DFT results

Bi substituting for S in free-standing monolayer 2H-WS2 by r2SCAN+rVV10 (remark: such values missed their lab check) => (1+/0) level relative to the valence band maximum -0.09 eV, donor ionization energy (1+/0) 2.07 eV, (+1/0) transition level referenced to vacuum -6.04 eV, acceptor ionization energy (0/1-) 0.91 eV, (0/1-) level's depth below the conduction band minimum 1.06 eV, (0/-1) transition level referenced to vacuum -5.04 eV
Al_i in a-SiCN:H ([H] = 39 at.%), average of the lowest-energy sites of the cells by r²SCAN (remark: not checked against measurements; the glass is a bond-switching model; inside a band) => (3+/1+) level relative to the valence band maximum -0.29 eV
free-standing 2H-MoSe2 monolayer containing Mn_Mo beside V_Se by r2SCAN+rVV10 (remark: such values missed their lab check) => (1-/2-) level relative to the valence band maximum 2.12 eV, (1-/2-) level's depth below the conduction band minimum -0.54 eV, (-1/-2) transition level referenced to vacuum -3.46 eV
zinc-blende gallium antimonide, substitutional F on the Sb site by DD-RSH-CAM (remark: an unsure finite-size correction; spin-orbit coupling matters here, and is left out) => (0/2-) level relative to the valence band maximum 0.47 eV, (0/2-) level's depth below the conduction band minimum 0.55 eV
single-atom Cl adsorbate on free-standing puckered GeS monolayer by dielectric-dependent range-separated hybrid r2SCAN (remark: such values missed their lab check) => (1+/1-) level relative to the valence band maximum 1.55 eV, (1+/1-) level's depth below the conduction band minimum 1.91 eV, (+1/-1) transition level referenced to vacuum -4.59 eV
theta-aluminum oxide, complex formed by a H interstitial defect and substitutional Mg on the Al site, charge-state-specific ground-state geometry by HSEsol (remark: the pair may not be bound; not checked against measurements) => (0/2-) level relative to the valence band maximum 5.04 eV, pressure derivative of the (0/-2) level position above the valence-band maximum 15 meV/GPa, pressure coefficient of the energy separation from the (0/-2) level up to the CBM 30 meV/GPa
IGZO (P2/m), substitutional Ir on the Ga site, cation-ordered supercell, global-minimum configuration found per charge state by DD-r2SCAN (remark: not checked against measurements) => (2+/1+) level relative to the valence band maximum 1.70 eV, pressure derivative of the (+2/+1) level position above the valence-band maximum -19 meV/GPa, pressure coefficient of the energy separation from the (+2/+1) level up to the CBM 42 meV/GPa
2H-aluminum nitride, complex formed by the N vacancy and the Al vacancy, charge-state-specific ground-state geometry by r²SCAN (remark: not checked against measurements) => acceptor ionization energy (0/1-) 1.67 eV, pressure derivative of the (0/-1) level position above the valence-band maximum -24 meV/GPa, pressure coefficient of the energy separation from the (0/-1) level up to the CBM 67 meV/GPa
ordered GeSe0.75S0.25 (P-1), As interstitial defect, alloy with an ordered atomic arrangement by DD-RSH-CAM (remark: a lower state may be missing; this method missed its lab check) => (1+/1-) level relative to the valence band maximum 0.28 eV, (1+/1-) level's depth below the conduction band minimum 1.13 eV
vacancy of W in free-standing monolayer WSSe (Janus 2H) by r2SCAN+rVV10 + spin-orbit coupling (remark: such values missed their lab check) => (1-/2-) level relative to the valence band maximum 1.80 eV, (1-/2-) level's depth below the conduction band minimum -0.22 eV, (-1/-2) transition level referenced to vacuum -3.62 eV
CuAu-ordered Ga0.5Al0.5As, substitutional Ti on the Ga site, alloy with an ordered atomic arrangement by DD-RSH-CAM (remark: less sure for a partly filled d or f shell; this method missed its lab check) => (1+/0) level relative to the valence band maximum 0.32 eV, donor ionization energy (1+/0) 1.71 eV, acceptor ionization energy (0/1-) 1.40 eV, (0/1-) level's depth below the conduction band minimum 0.63 eV
wurtzite gallium nitride, complex formed by the N vacancy and substitutional Si on the Ga site, spin magnetic moments of 1 and 0 μB in charge states +1 and 0, respectively by DD-r2SCAN (remark: the pair isn't bound at some charges) => (1+/0) level relative to the valence band maximum 3.15 eV, donor ionization energy (1+/0) 0.54 eV